First-principles data

Q: What does r²SCAN give for Y6PN2S3 in #12?
A: The interband ε_2 at 0.5 eV is 35, the interband ε_2 at 0.75 eV is 22, the interband ε_2 at 1 eV is 8.3, the interband ε_2 at 1.25 eV is 9.3, the interband ε_2 at 1.5 eV is 6.4 and the interband ε_2 at 2 eV is 2.5.

Task: estimate the r²SCAN result for TiAgAl in Cmcm.
Answer: interband ε_2 at 0.5 eV 36, interband ε_2 at 0.75 eV 46, interband ε_2 at 1 eV 36, interband ε_2 at 1.25 eV 26, interband ε_2 at 1.5 eV 25 and interband ε_2 at 2 eV 24